Calculated properties

isolated neutral Co–Ag diatomic system, pair energy minus the sum of the isolated-atom energies, lowest state found
functional: scalar-relativistic ωB97M-V
remark: not checked against measurements
interaction energy (2.2 Å apart): -0.914 eV

gas-phase reaction MoCp2 + HOSiH2OSiH2OH → MoH(OSiH2OSiH2OH)Cp2, second reactant: a molecular model of a pair of neighbouring silanols; surface modeled: silica
functional: transition-state theory with Eckart tunneling on PBE0-D3(BJ)//ωB97X-D3(BJ)
remark: not checked against measurements; a proton relay through the neighboring OH wasn't searched, and can be far lower; needs a change of spin, so may be far slower
log10 of the rate constant in cm³ molecule⁻¹ s⁻¹ (100 °C, singlet path, high-pressure limit): -18.2
log10 of the rate constant in cm³ molecule⁻¹ s⁻¹ (200 °C, singlet path, high-pressure limit): -18.0
log10 of the rate constant in cm³ molecule⁻¹ s⁻¹ (300 °C, singlet path, high-pressure limit): -17.9
log10 of the rate constant in cm³ molecule⁻¹ s⁻¹ (400 °C, singlet path, high-pressure limit): -17.8

wurtzite zinc monoxide, complex formed by the hydrogen interstitial and a copper dopant on a zinc site, minimum-energy configuration at every charge state
functional: DD-r²SCAN
remark: not checked against measurements
transition level above valence band (+1/0): 2.30 eV
pressure coefficient of the transition level's height above the valence band (+1/0): -9 meV/GPa
pressure coefficient of the transition level's depth below the conduction band (+1/0): 25 meV/GPa

Ru (P63/mmc), free-standing 2.99 nm thick (0001) film, 14 atomic layers, with 7.9 O atoms/nm² adsorbed in an ordered layer on the top face, 300 K, current along [11-20]
functional: DFT (r2SCAN)
remark: not checked against measurements; a slightly lower magnetic state may exist
ballistic conductance per width: 49.5 G₀/nm
ballistic conductance per cross-sectional area: 1.29 ×10¹⁵ S/m²
ratio to the bulk's ballistic conductance per area: 0.881
ratio to the bulk's conductivity (at the same constant relaxation time): 0.682
ratio to the clean film's ballistic conductance (along the same crystal direction): 0.854

OSG network (SiCOH) of composition Si$_{30}$C$_{10}$O$_{55}$H$_{30}$ with a third as many CH3 groups as silicon atoms, one H2 molecule, at rest in the lowest-energy site of one cell, centered 3.01 Å from the nearest atom of the pristine glass, shortest contact H–O 2.67 Å
functional: r²SCAN+rVV10
remark: the glass is a bond-switching model
harmonic wavenumber of the guest with the glass held still (highest mode): 4370 cm-1
harmonic wavenumber of the guest with the glass held still (2nd highest mode): 250 cm-1
harmonic wavenumber of the guest with the glass held still (3rd highest mode): 180 cm-1
harmonic wavenumber of the guest with the glass held still (4th highest mode): 180 cm-1
harmonic wavenumber of the guest with the glass held still (5th highest mode): 140 cm-1

SiO$_{2}$/4H-SiC (polar faces), C atom (bonded to 1 C at 1.73 Å and 4 Si at 1.88 to 1.92 Å; 2.7 Å from the defect's centre; 1.4 Å into the 4H-SiC from the interface at the Si face (0001) of 4H-SiC) at interstitial H (charge +1; 0.6 Å into the amorphous SiO2 from the interface at the Si face (0001) of 4H-SiC) in a stack
functional: PBEsol ΔSCF on HSE06 geometries
remark: atoms' shifts narrowly missed their lab check; one small model of the interface
core-level C 1s binding-energy shift (relative to the same atom without the defect): 2.74 eV
initial-state part of the C 1s shift (relative to the same atom without the defect): 2.93 eV
final-state (screening) part of the C 1s shift (relative to the same atom without the defect): -0.19 eV

PH3 adsorbed on bare θ-TaN(0001), ending in Ta, coverage 1.12 per nm², intact
functional: r²SCAN+rVV10
remark: this method missed its lab check; partly dissociated, with a bond stretched by over 18%; the surface is metastable, as it has a lower form; at best metastable, as a reacted form is lower in r2SCAN+rVV10
adsorption energy (negative if bound): -2.85 eV

Hf on In's site with added H near the interface of amorphous Al2O3 on amorphous In3GaZn2O8, 2.4 Å into the amorphous In3GaZn2O8 from interface 1
functional: hybrid DFT (HSE06)
remark: one site in one model; shallow levels aren't counted
stable charge across the gap of amorphous In3GaZn2O8: 2 e

CCdTi$_{2}$ MAX phase, r2SCAN-relaxed structure
functional: r²SCAN + Boltzmann transport with a constant relaxation time
remark: this method missed its lab check on Hall coefficients for a constant mean free path; a component's sign depends on the scattering that is assumed; so anisotropic that a polycrystal's value can lie far from the mean
ordinary weak-field Hall coefficient at 295 K (negative if electron-like) (field along a): 6.53 ×10⁻¹⁰ m³/C
ordinary weak-field Hall coefficient at 295 K (negative if electron-like) (field along c): -0.282 ×10⁻¹⁰ m³/C
ordinary weak-field Hall coefficient at 295 K (negative if electron-like) (averaged over directions): 4.26 ×10⁻¹⁰ m³/C

gas-phase reaction Mn(Me-amd)2 + H2O → Mn(OH)(Me-amd) + HMe-amd, Me-amd: N,N'-dimethylacetamidinato
functional: ωB97M(2)//PBE0-D3(BJ)
remark: not checked against measurements
reaction enthalpy at 298 K: 44.3 kJ/mol

SiH3(NMe2) adsorbed on hydroxylated anatase TiO2(001), with 4.7 terminal OH per nm², associative (non-dissociative) adsorption at 0.78 nm⁻²
functional: RPA@PBEsol//r²SCAN+rVV10
remark: not checked against measurements; the real surface's reconstruction is left out
adsorption energy (negative if bound): -0.85 eV

adsorbed NF$_{3}$ on a hydroxylated rutile SnO$_{2}$(110) slab with 4.7 terminal OH and 4.7 bridging OH per square nanometre, associative (non-dissociative) adsorption at 0.78 nm⁻²
functional: ωB97M-V//r²SCAN+rVV10
remark: not checked against measurements; depends on the slab's thickness
adsorption energy (negative if bound): -0.25 eV

tetragonal (P42/nmc) Hf0.5Zr0.5O2 with Y on 6.25% of the cation sites and compensating vacancies on 1.56% of the O sites, clamped to the polar phase's (001) plane at +3% biaxial strain, in its own lowest orientation, one quasi-random Hf15Zr15Y2O63 cell
functional: HSE06 on r²SCAN+rVV10 geometries
remark: not checked against measurements; the tetragonal cell is distorted, and is tetragonal only on average
highest filled level relative to the polar Pca21 film's (aligned at the anions): -0.09 eV
lowest empty level relative to the polar Pca21 film's (aligned at the anions): 0.82 eV

Σ3 (110) twist grain boundary in rock-salt TiC
functional: PBEsol + Landauer transport
remark: the same calculation in r2SCAN missed its lab check on pure metals' clean boundaries
specific resistance: 25.3 fΩ m²
mean electron reflection probability: 89.0 %
Landauer conductance per area: 0.03516 ×10¹⁵ S/m²

B-for-Si substitution at the Σ5 (310)[001] STGB of fluorite NiSi$_{2}$, solute replacing Si at 2.0 Å from the GB plane, coverage of 1 atom per 0.92 nm²
functional: DFT (r2SCAN)
remark: not checked against measurements
segregation energy from a substitutional site in bulk NiSi2 (negative if bound): -0.23 eV

uncovered Mo(110) surface, reaction SiH2* → SiH* + H* (further dissociation; following SiH4 → SiH3* + H* and then SiH3* → SiH2* + H*; the grafted Si is bonded to four Mo of the surface), A = 1.12 nm² per surface cell
functional: r²SCAN+rVV10
remark: not checked against measurements
activation barrier: 0.01 eV
reverse barrier: 0.20 eV

ScNiP (Pnma), r2SCAN structure, axes b < a < c
functional: DFT-PBEsol
remark: its Fermi surface is small, so slight doping could change this greatly
ballistic conductance per area (across the (111) plane): 0.0422 ×10¹⁵ S/m²

the gas-phase dissociative ionization e⁻ + Ir(acac)(C2H4) → Ir(acac)⁺ + C2H4 + 2 e⁻, acac: acetylacetonato
functional: B2GP-PLYP-D3(BJ)//ωB97X-D3(BJ)
remark: not checked against measurements
thermochemical threshold energy at 0 K: 9.52 eV

Ir (Fm-3m), La on Ir's site
functional: PBEsol on r²SCAN geometries
remark: not checked against measurements; may not be converged with the cell's size
solution energy (against bulk La): 1.85 eV

hydroxylated monoclinic ZrO2(-111), with 4.5 bridging OH per nm², reaction O-[C3H9Si]* + Ru(EtCp)2 → O-Ru(EtCp)* + [C3H9Si]EtCp (Ru(EtCp)2 = bis(ethylcyclopentadienyl)ruthenium) at a full inhibitor layer of (dimethylamino)trimethylsilane (bound by SiMe3(NMe2) + H* → SiC3H9* + C2H7N; 3.0 per nm²), 1.33 nm² cell, gas at 10 Pa
functional: transition-state theory on rev-vdW-DF2//r²SCAN+rVV10
remark: not checked against measurements; from a constrained structure, not a true saddle; the final products' energy is unknown; with estimated vibrations
log10 of the net rate per site in s⁻¹, ignoring competing reactions (150 °C): -70.5
log10 of the net rate per site in s⁻¹, ignoring competing reactions (250 °C): -57.4
log10 of the net rate per site in s⁻¹, ignoring competing reactions (350 °C): -48.5

electron-impact fragmentation of SnCl$_{3}$(OAc) gas into the cation SnCl$_{2}$(OAc)⁺ and the atomic anion Cl⁻
functional: ωB97M-V//ωB97X-D3(BJ)
remark: not checked against measurements
thermochemical threshold energy at 0 K: 7.54 eV

pseudomorphic Ru overlayer on Pd(111), 2 monolayers
functional: r²SCAN+rVV10
remark: the program warned about an electronic state; the slab's magnetism may be an artefact
work function: 4.96 eV
shortest distance from the first layer to substrate Pd: 2.71 Å
Bader charge per atom of the first layer: 0.15 e
magnitude of the top layer's Hirshfeld spin moment per atom: 0.03 μB
top layer's d-band centre relative to the Fermi level: -1.68 eV

LaCl$_{3}$(10-10) surface, reaction La* + Cl* + HI(g) → LaI* + HCl(g) at a top La atom (originally bonded to 8 Cl), surface area of 1.96 nm² per cell
functional: RPBE//r²SCAN+rVV10
remark: not checked against measurements
reaction energy of the ligand's uptake: 0.04 eV

bimolecular gas-phase addition step SiH$_{4}$ + MoO$_{2}$I$_{2}$ → MoH(O)(SiH$_{3}$O)I$_{2}$
functional: ωB97X-D3(BJ)
activation entropy at 298 K and 1 bar (from separated reactants, singlet path): -143.2 J/(mol K)
zero-point contribution to the activation enthalpy (from separated reactants, singlet path): 7.0 kJ/mol

monoclinic hafnium dioxide (P2$_{1}$/c, #14), palladium dopant on a hafnium site, spin state with total moment 1 μB for defect charge -1 and 0 μB for defect charge -2, metastable form of the defect at charge -2
functional: hybrid DFT (HSE06)
remark: a lower electronic state was found; the host also self-traps holes; such energies were too low in their lab check
vertical emission energy if radiative (hole capture at charge -2): 2.27 eV
vertical photoionization energy (hole release from charge -1): 4.44 eV

Cu on Nb's site in amorphous NbN, mean over sites
functional: DFT (r2SCAN)
remark: not checked against measurements; a learned potential made the glass; some hops differ from the host atom's; some hops end in hardly any well; only 2 sites gave a value; sites were chosen for an easy hop of the host's atom
activation energy of the vacancy hop relative to Nb's own (barrier difference less binding): -2.18 eV

SiO$_{2}$(101) (α-cristobalite, single SiOH: 4.9 nm⁻²), O atom (in C6H15HfO3; bonded to H and Hf; accepting an H bond from O) of the adsorbed product of the step O-Hf(OiPr)3* + H2O → O-Hf(OH)(OiPr)2* + iPrOH (earlier: Hf(OiPr)4 monomer binds at O-H and loses OiPr as iPrOH), θ = 0.61 nm⁻²
functional: HSE06 ΔSCF on r²SCAN+rVV10 geometries
remark: its lab check passed, but had no case like this; the product may have lower forms
core-level O 1s binding energy (from the vacuum level of the adsorbate-free surface, calibrated to one measured line): 537.60 eV
core-level O 1s binding-energy shift (relative to the substrate's own line): -0.35 eV

a-Al$_{2}$O$_{3}$ with a surface OH coverage of 7.2 per nm², reaction Mo(MeCp)(CO)2(NO) → Mo(MeCp)(CO)(NO)* + CO (Mo(MeCp)(CO)2(NO) = dicarbonyl(methylcyclopentadienyl)(nitrosyl)molybdenum) at a full inhibitor layer of acetylacetone (enol) (bound by Hacac + OH* → C5H7O2* + H2O; 3.6 per nm²), 10 Pa gas pressure, 1.11 nm² cell
functional: transition-state theory on HSE06-D3(BJ)//r²SCAN+rVV10
remark: not checked against measurements; a surface atom is drawn up, over an unknown barrier; an unconfirmed saddle; one patch of a glass that a learned potential made; the slab has a lower form; with estimated vibrations
log10 of the net rate per site in s⁻¹, ignoring competing reactions (150 °C): -27.4
log10 of the net rate per site in s⁻¹, ignoring competing reactions (250 °C): -22.7
log10 of the net rate per site in s⁻¹, ignoring competing reactions (350 °C): -19.5

β-trisilicon tetranitride, yttrium dopant on a silicon site, charge 0, spin 1/2, about Cs symmetry, nucleus: N with 3 Si at 1.75 to 1.78 Å, 2.84 Å from the atom with the most spin, mean of 2 alike
functional: hybrid DFT (HSE06)
net p spin on the atom (in its PAW sphere): 0.069 electrons

1T-HfS2 (P-3m1), interstitial As, with the pure elements as reservoirs
functional: rev-vdW-DF2 with HSE06 band edges
remark: a lower state may be missing; the guest may have taken a host atom's site; not converged with the cell's size; not checked against measurements
formation energy with Fermi level in mid gap: 1.07 eV
most stable charge with Fermi level in mid gap: 3 e

the gas-phase reaction VEt4 + H2O → VEt3(OH) + C2H6
functional: transition-state theory on CCSD(T)//PBE0-D3(BJ)
remark: not checked against measurements; the barrier from the reactants' complex may be much higher
log10 of the rate per molecule in s⁻¹ under 100 Pa of the co-reactant (200 °C): -1.7
log10 of the rate per molecule in s⁻¹ under 100 Pa of the co-reactant (300 °C): -1.1
log10 of the rate per molecule in s⁻¹ under 100 Pa of the co-reactant (400 °C): -0.6

isolated neutral F–Br diatomic system, lowest-energy state found, ratio of the interatomic potential to the unscreened nuclear repulsion
functional: scalar-relativistic r²SCAN
remark: not checked against measurements
screening function (1.6 Å apart): -0.000797